| Crystal | Case | Method | Remark | Ground-state q_Bader(Hf) [e] | Hf Bader charge (core-hole state, incl. hole charge) [e] | Increase in the adsorbate's Bader electron population with the core hole (an overestimate of the charge transfer) |
|---|---|---|---|---|---|---|
| amorphous HfO2 with 6.7 OH per nm² | Hf atom (bonded to 4 Br, and to 2 O of the surface) of intact adsorbed HfBr4, coverage 0.84 per nm² | r2SCAN on r2SCAN+rVV10 geometries | one small patch, and a learned potential made the glass | 2.41 | 2.37 | 0.27 |